{"formula": "orthorhombic LuNiB₄", "sg": "Cmmm", "xc": "GGA-PBE", "volume [Å³ per atom]": 9.3}
{"formula": "cubic Rb₂ReBr₆", "sg": "Fm3̄m", "xc": "r2SCAN+rVV10", "formation energy [eV per atom]": -1.22}